{"formula": "sinoite (disilicon dinitride oxide)", "case": "biaxial ε∥ = +3%, (100) plane", "xc": "DFT (PBEsol)", "electron band mass [m_e]": 0.45}